Simulation summary

| Crystal | Symmetry | Case | Functional | Remark | Result |
|---|---|---|---|---|---|
| AlBr⁺ formation from gas-phase AlHBr (e⁻ + AlHBr → AlBr⁺ + H + 2e⁻) | - | - | B2GP-PLYP-D3(BJ)//ωB97X-D3(BJ) | not checked against measurements | thermochemical reaction threshold ΔE(0 K) 10.43 eV |
| B solutes at the symmetric Σ3 (111)[1-10] tilt boundary in bcc Mo | - | interstitial, 2.91 solute atoms per nm² | r2SCAN | - | nearest-neighbour B–Mo spacing (minimum) 2.16 angstrom; net atomic charge of the B solute from Bader analysis -0.94 e; solute-induced expansion normal to the boundary (relative to the clean boundary) 0.18 angstrom |
| am-Ga$_{2}$O$_{3}$ | - | O atom (neighbours Ga at 1.89 Å (which has 5 O), Ga at 1.90 Å (4 O), Ga at 1.93 Å (4 O); 3.84 Å from the defect) at an O vacancy (charge +2; the missing O was bonded to 3 Ga; nearest metals Ga at 1.7 Å, Ga at 2.0 Å, Ga at 2.0 Å, Ga at 3.0 Å and Ga at 3.5 Å) | r2SCAN ΔSCF | not checked against measurements; a learned potential made the glass; includes a lasting rearrangement of the glass; without the cell's charged background, about 0.2 eV higher per unit of positive charge | E$_{B}$(O 1s) − ⟨E$_{B}$(O 1s, defect-free film)⟩ 0.57 eV |
| dissociative (e,2e) reaction of gas-phase IrBr$_{2}$ leading to neutral IrBr and the Br⁺ ion | - | - | B2GP-PLYP-D3(BJ)//ωB97X-D3(BJ) | not checked against measurements; includes a large, rough spin-orbit shift | thermochemical reaction threshold ΔE(0 K) 15.06 eV |
| clean Ru(0001) | - | ordered monolayer of the thiol C12H26S (R-SH → RS* + ½ H2, R = dodecyl), 4.54 molecules per nm², 2 per cell | BEEF-vdW on rev-vdW-DF2 geometries | this kind of calculation missed its lab check; such changes were mostly too negative | change in work function after coating (Δφ) -1.83 eV |
| free-standing (011) slab of nonpolar orthorhombic (Pbcn) HfO$_{2}$ with 3 cation layers | - | indexed on a 4.9 × 5.7 × 5.2 Å cell, bare | r2SCAN+rVV10 | this method missed its lab check; the film left that phase as it relaxed, and what it became depends on the search | interlayer relaxation between cation layers 1 and 2 relative to the bulk (numbered from the surface, averaged over both faces) -18.4 % |
| otherwise H-terminated 4H-SiC(0001) with bilayer steps | - | reaction SiCl3CH3(g) → SiCl2CH3* + Cl* (dissociative adsorption; SiCl2CH3 goes to the C atom and Cl to the Si atom) at an atom of a step's edge and the lower terrace's nearest (bare C and bare Si), 2.62 nm² cell | transition-state theory on HSE06-D3(BJ)//r2SCAN+rVV10 | r2SCAN+rVV10 missed its lab check on barriers | log10 of the gas-surface reaction rate in s⁻¹ per free site at a reactant gas pressure of 1 Torr and 1100 °C 2.9; log10 of the gas-surface reaction rate in s⁻¹ per free site at a reactant gas pressure of 1 Torr and 1350 °C 2.6; log10 of the gas-surface reaction rate in s⁻¹ per free site at a reactant gas pressure of 1 Torr and 1600 °C 2.4; log k (base 10, s⁻¹) referenced to the adsorbed state, T = 1100 °C 11.5; log k (base 10, s⁻¹) referenced to the adsorbed state, T = 1350 °C 11.6; log k (base 10, s⁻¹) referenced to the adsorbed state, T = 1600 °C 11.6 |
| CdHfO$_{3}$ perovskite | - | stress-free, space group R3c, pseudocubic axes a ≤ b ≤ c | PBEsol | - | unit-cell dimension a 3.989 angstrom; lattice parameter b 3.989 angstrom; c lattice parameter 3.989 angstrom; V/Z 63.32 Å³ |
| F on O's site in amorphous InGaZnO4 (cooled at 3 K/ps) | - | at an O site originally bonded to Ga at 1.84 Å, In at 2.06 Å, In at 2.12 Å, Fermi level at the conduction band minimum, against ½F2 and ½O2 | HISS | a learned potential made the glass; not checked against measurements; one site in one model | defect formation energy, q = +1 -0.17 eV; defect formation energy, q = -1 0.75 eV |
| gaseous TaCl3(OPh) | - | name: trichloro(phenoxo)tantalum | ωB97M-V//ωB97X-D3(BJ) | not checked against measurements; spin-contaminated | EA (adiabatic) 1.86 eV |
| Be + Te system (two neutral atoms in free space) | - | lowest electronic state found, classical scattering by the repulsive part of the potential, by centre-of-mass energy | scalar-relativistic MP2 | not checked against measurements | transport cross-section σ$_{tr}$ at E = 100 eV 2.55 Å²; transport cross-section σ$_{tr}$ at E = 300 eV 1.38 Å²; transport cross-section σ$_{tr}$ at E = 1000 eV 0.613 Å²; transport cross-section σ$_{tr}$ at E = 3000 eV 0.252 Å² |
| an interstitial O2 molecule in amorphous In-Zn oxide (In:Zn = 2:1) | - | charge -2, as a peroxide ion, with O bonded to Zn at 2.12 Å, Zn at 2.12 Å, and O bonded to Zn at 1.94 Å, In at 2.26 Å | r2SCAN | a learned potential made the glass | bond distance R_O–O 1.502 angstrom; highest defect-mode frequency in the harmonic, fixed-host approximation 818 1/cm; ⟨q$_{Bader}$⟩ of those O atoms -0.71 e |
| tetragonal (P42/nmc) HfO2 with Nd on 6.25% of the cation sites and compensating vacancies on 1.56% of the O sites | - | clamped to the polar phase's (001) plane at -2% biaxial strain, in its own lowest orientation, one quasi-random Hf30Nd2O63 cell | r2SCAN+rVV10 | the tetragonal cell is distorted, and is tetragonal only on average | CN_eff(Nd) 7.8; average bond length l$_{av}$ of Nd 2.386 angstrom; CN_eff(Hf) 6.7; average bond length l$_{av}$ of Hf 2.122 angstrom; CN_eff(O) 3.4; average bond length l$_{av}$ of O 2.133 angstrom |
| bare W(110) | - | tris(cyclopentadienyl)lanthanum adsorbed, 1.13 nm² cell | rev-vdW-DF2//r2SCAN+rVV10 | this method missed its lab check on desorption; crowded by its periodic images; the adsorbed molecule has a nearly broken bond | E$_{ads}$ of the molecule (negative = bound) -3.13 eV |
| hexagonal tantalum(III) nitride | P-6m2 | Al diffusing by the vacancy mechanism, on N's site, paired with a vacancy of N | PBEsol on r2SCAN geometries | not checked against measurements; an upper bound; activation energies built on it missed their lab check | migration energy in the (001) plane 3.72 eV; upper bound on the migration barrier for three-dimensional diffusion 5.69 eV; highest saddle-point energy for solute jumps, relative to the most stable solute–vacancy pair 1.16 eV |
| zinc-blende indium monophosphide | F-43m | interstitial Ru (Ru$_{\mathrm{i}}$) diffusion, path: the lowest for long-range travel, charge 0 | r2SCAN | a rival form or path lies close; this method missed its lab check | migration energy E$_{m}$ at ΔV/V$_{0}$ = -1.5% (hydrostatic) 0.513 eV; migration energy E$_{m}$ at ΔV/V$_{0}$ = +1.5% (hydrostatic) 0.489 eV; migration energy at -2% biaxial strain in the (001) plane for the most favorable orientation 0.482 eV; migration energy at +2% biaxial strain in the (001) plane for the most favorable orientation 0.460 eV; E$_{m}$ under [110] uniaxial stress at -1% strain (most favourable orientation) 0.512 eV; E$_{m}$ under [110] uniaxial stress at +1% strain (most favourable orientation) 0.497 eV |
| quartz (silicon(IV) oxide) | P3$_{2}$21 | C–vacancy defect pair (C$_{\mathrm{Si}}$–V$_{\mathrm{O}}$), charge -1, spin 1/2, about C1 symmetry, nucleus: Si with 5 O at 1.64 to 1.88 Å, 2.79 Å from the atom with the most spin | HSE06 | - | Voronoi spin population of the atom 0.017 electrons; PAW-sphere s spin population of the atom 0.008 electrons; site-projected net spin of p character (PAW sphere) 0.009 electrons; d-projected spin magnetization within the atom's PAW sphere 0.002 electrons |
| interstitial hydrogen in amorphous indium gallium oxide (In:Ga = 1:5) | - | mean over 9 sites with 1 In + 1 Ga around the site, Fermi level at the conduction band minimum, against ½H2 | HSE06 | a learned potential made the glass; not checked against measurements | energy of formation at charge -1, taking only the hydride form for charge -1 0.67 eV |
| gas-phase dissociative electron attachment e⁻ + SiH(OEt) → Si(OEt)⁻ + H | - | - | B2GP-PLYP-D3(BJ)//ωB97X-D3(BJ) | not checked against measurements | thermochemical reaction threshold ΔE(0 K) 2.71 eV |
| reaction 2 Mo(s) + NH3(g) → Mo2N(s) + 3/2 H2(g) | - | - | optB88-vdW//rev-vdW-DF2 | not checked against measurements | ΔE$_{el}$ for the reaction -0.35 eV; Gibbs free energy change at 200 °C for gaseous reactants and products each at 1 bar -0.84 eV; Gibbs free energy change at 300 °C for gaseous reactants and products each at 1 bar -0.88 eV; Gibbs free energy change at 400 °C for gaseous reactants and products each at 1 bar -0.92 eV |
| deposition of MoSi$_{2}$(s) from MoCl$_{5}$(g) and 13/4 SiH$_{4}$(g), releasing 5/4 SiCl$_{4}$(g) and 13/2 H$_{2}$(g) | - | - | ωB97M-V with measured sublimation enthalpies and rev-vdW-DF2's formation energy of the solid | this method missed its lab check | ΔH$_{rxn}$(298 K) -6.85 eV |
| gaseous [(InI3)2]⁺ | - | doublet, rearranged, cation of: indium triiodide dimer | ωB97X-D3(BJ) | - | Hirshfeld charge on each In atom 0.35 e; least positive iodine partial atomic charge (Hirshfeld) -0.04 e; most positive I net atomic charge by Hirshfeld partitioning 0.12 e; per-atom In Hirshfeld spin population 0.01; lowest Hirshfeld spin population (N$_{α}$ − N$_{β}$) on one I atom 0.00; maximum Hirshfeld spin population on a single I atom 0.48 |
| cubic ruthenium monosilicide | Pm-3m | free-standing (100) nanofilm (thickness 1.9 nm), 13 atomic layers, both faces Si-terminated, 300 K, current along [010] | PBEsol + non-self-consistent spin-orbit coupling on rescaled r2SCAN geometries | not checked against measurements | width-normalized ballistic conductance at ΔE$_{F}$ = -0.2 eV 14.1 G₀/nm; width-normalized ballistic conductance at ΔE$_{F}$ = -0.1 eV 16.0 G₀/nm; width-normalized ballistic conductance at ΔE$_{F}$ = +0.1 eV 14.4 G₀/nm; width-normalized ballistic conductance at ΔE$_{F}$ = +0.2 eV 12.7 G₀/nm |
| gas-phase ion-pair formation e⁻ + BCl(NEtMe) → B(NEtMe)⁺ + Cl⁻ + e⁻ | - | - | PBE0-D3(BJ)//ωB97X-D3(BJ) | not checked against measurements | thermochemical reaction threshold ΔE(0 K) 8.23 eV |
| the gas-phase reaction AsH2(NHMe) → AsH2 + NHMe | - | - | ωB97M(2)//PBE0-D3(BJ) | not checked against measurements | bond dissociation enthalpy (BDE) at 298 K 256.2 kJ mol⁻¹ |
| elementary step *SiH$_{4}$ + *F → *SiH$_{3}$ + *HF on the Si-terminated (011) surface of IrSi (b < a < c setting) | - | - | optB88-vdW//rev-vdW-DF2 | not checked against measurements | reaction energy at infinite separation of the adsorbed species 0.35 eV |
| reaction NbFCl$_{2}$(g) → NbCl$_{2}$(g) + F(g) | - | - | r2SCAN-D4//ωB97X-D3(BJ) | not checked against measurements | bond dissociation energy at 0 K 5.89 eV |
| the gas-phase dissociative ionization e⁻ + TaF5(NHMe2) → TaF5 + HNMe2⁺ + 2 e⁻ | - | - | ωB97M-V//ωB97X-D3(BJ) | not checked against measurements | thermochemical reaction threshold ΔE(0 K) 9.73 eV |
| isolated Cu adatom on Ta(110) with 25% Zr in the top layer | - | - | r2SCAN+rVV10 | not checked against measurements; the slab's magnetism may be an artefact; the added element's arrangement is assumed | lowest hopping diffusion barrier 0.698 eV |
| orthorhombic Y$_{5}$Pd$_{2}$In$_{4}$ | Pbam | r2SCAN structure, axes c < a < b | HSE06 + Boltzmann transport with a constant relaxation time | the same calculation in r2SCAN missed its lab check on Hall coefficients for a constant mean free path; a component's sign depends on the scattering that is assumed; so anisotropic that a polycrystal's value can lie far from the mean | ordinary Hall effect (OHE) coefficient in a weak a-axis magnetic field at 295 K (negative for electrons) -3.10 ×10⁻¹⁰ m³/C; ordinary Hall coefficient R$_{0}$ at 295 K in a weak field parallel to b (negative for electron-like carriers) 2.31 ×10⁻¹⁰ m³/C; low-field ordinary Hall coefficient R$_{H}$ at 295 K for B ∥ c 2.04 ×10⁻¹⁰ m³/C; direction-averaged ordinary low-field Hall coefficient R$_{H}$ at 295 K (negative for electrons) 0.416 ×10⁻¹⁰ m³/C |
| the gas-phase reaction Al(CH3CH(CH3)O)(N(CH3)2)2 → AlH(CH3CH(CH3)O)(N(CH3)2) + CH3NCH2 | - | - | ωB97M(2)//PBE0-D3(BJ) | not checked against measurements | reaction enthalpy Δ$_{r}$H at T = 298 K 162.0 kJ mol⁻¹ |
| first transition state in the aqueous cleavage of the B-F bond of [B(OH)F2-F]⁻ by OH⁻ | - | 3 further explicit waters, etchant at 1 mol/L, dissociative path; at this point: B-F breaks | B3LYP-D4/C-PCM | continuum solvation is poor at so high a charge | distance between the central B and the leaving F 2.207 angstrom; imag. freq. (abs. value) 116 1/cm |